First-principles data

cubic zinc molybdenum oxide ZnMo2O4 (Fd-3m) by r2SCAN+U → calculated density 6.34 g cm⁻³, decomposition energy (negative if stable) -16 meV per atom
CsGa3Th3Te3 (C2/m) by r2SCAN+rVV10 → calculated density 7.16 g cm⁻³, decomposition energy (negative if stable) 22 meV per atom, cohesive energy Ec 4.75 eV per atom, D(EF) 0.29 per eV per atom
tetragonal Mg-Pd compound MgPd (P4/mmm) by DFT (r2SCAN) → calculated density 6.93 g cm⁻³, cohesive energy Ec 3.63 eV per atom, D(EF) 0.34 per eV per atom
(As4SeS2)(As4S3)2 (Cm) by r2SCAN+rVV10 → calculated density 3.73 g cm⁻³, decomposition energy (negative if stable) 16 meV per atom, cohesive energy Ec 3.17 eV per atom
monoclinic Fe-Co-Al compound Fe2Co2Al7 (C2/m) by DFT (r2SCAN) → calculated density 4.77 g cm⁻³, decomposition energy (negative if stable) 53 meV per atom, cohesive energy Ec 4.29 eV per atom, D(EF) 0.20 per eV per atom
orthorhombic AlFe3PSi2 (Pmma) by DFT (r2SCAN) → calculated density 5.93 g cm⁻³, decomposition energy (negative if stable) 107 meV per atom, cohesive energy Ec 4.62 eV per atom, D(EF) 0.22 per eV per atom
wurtzite-derived zinc silicon nitride by DFT (r2SCAN) → calculated density 4.91 g cm⁻³, decomposition energy (negative if stable) -206 meV per atom, cohesive energy Ec 4.90 eV per atom
tetragonal ordered Nd2Te0.5Se2.5 (I-4) by DFT (r2SCAN) → calculated density 6.56 g cm⁻³, decomposition energy (negative if stable) 46 meV per atom
cubic Hf-Zn compound HfZn (Pm-3m) by DFT (r2SCAN) → calculated density 11.48 g cm⁻³, decomposition energy (negative if stable) 11 meV per atom, cohesive energy Ec 4.15 eV per atom, D(EF) 0.23 per eV per atom
cubic zirconium niobium nitride Zr5Nb3N8 (Im-3m) by DFT (PBEsol) → calculated density 7.79 g cm⁻³, decomposition energy (negative if stable) 63 meV per atom, D(EF) 0.34 per eV per atom
Na2Sc24Sb6N21 (C2/m) by DFT (r2SCAN) → calculated density 4.51 g cm⁻³, decomposition energy (negative if stable) 96 meV per atom, cohesive energy Ec 5.84 eV per atom, D(EF) 0.23 per eV per atom
LuBi(BO3)2 (R-3) by DFT (r2SCAN) → calculated density 6.85 g cm⁻³, decomposition energy (negative if stable) 8 meV per atom, cohesive energy Ec 6.21 eV per atom
tetragonal lithium holmium telluride LiHoTe2 (I4_1/amd) by DFT (r2SCAN) → calculated density 6.19 g cm⁻³, decomposition energy (negative if stable) 26 meV per atom
tetragonal AgAsOTh (P4/mmm) by DFT (r2SCAN) → calculated density 9.61 g cm⁻³, decomposition energy (negative if stable) 74 meV per atom, cohesive energy Ec 5.59 eV per atom, D(EF) 0.17 per eV per atom
trigonal SrTa2O6 (strontium metatantalate) (P-31m) by DFT (r2SCAN) → calculated density 6.98 g cm⁻³, decomposition energy (negative if stable) 36 meV per atom, cohesive energy Ec 7.12 eV per atom
orthorhombic B3CuNa2O9Y2 (Ima2) by DFT (r2SCAN) → calculated density 4.05 g cm⁻³, cohesive energy Ec 6.13 eV per atom